When a free-standing (100) film of 6 cation layers cut from antipolar orthorhombic (Pbca) Hf0.5Zr0.5O2 (indexed on a 10.0 × 5.2 × 5.1 Å cell, Hf and Zr in alternate planes, with 1 HF taken up on each face per 27 Å² cell) is calculated with HSE06 on r2SCAN+rVV10 geometries (remark: not checked against measurements; sensitive to the arrangement of H; the k-mesh can miss a band edge), the electron affinity (from the bulk band edge, mean of both faces) is 3.44 eV.

When an unsupported 8-cation-layer HfO₂ (112) slab cleaved from the tetragonal P42/nmc phase (3.6 × 3.6 × 5.2 Å cell setting, each surface with 1 × (2 N in place of 3 O) per 36 Å² cell) is calculated with r2SCAN+rVV10 (remark: not checked against measurements; it may have no barrier to the lower form; only metastable; the k-mesh can miss a band edge), the electron affinity (from the bulk band edge, mean of both faces) is 1.15 eV.

We ran one-shot HSE06 on r2SCAN+rVV10 orbitals and geometries on an isolated slab of 6 cation layers cleaved from bulk Fm-3m fluorite CeO₂ parallel to (100) (HF uptake: 3 per 29 Å² per face) (remark: not checked against measurements; some molecules are loosely bound and turn easily; sensitive to the arrangement of H; one-shot gaps come out too wide in this compound; the k-mesh can miss a band edge) and found that its electron affinity (from the bulk band edge, mean of both faces) is 3.78 eV.

We ran one-shot HSE06 on r2SCAN+rVV10 orbitals and geometries on a freestanding (101)-oriented ZrO₂ thin film 8 cation layers thick, cut from the ferroelectric orthorhombic Pca2_1 phase (polar c direction, ε_∥ = +1.5% (biaxial), both faces bare) (remark: not checked against measurements; it may have no barrier to the lower form; only metastable; the k-mesh can miss a band edge) and found that its electron affinity (polarization's positive face) is 1.94 eV, its electron affinity (polarization's negative face) is 3.12 eV and its calculated band gap (counting any surface states) is 4.09 eV.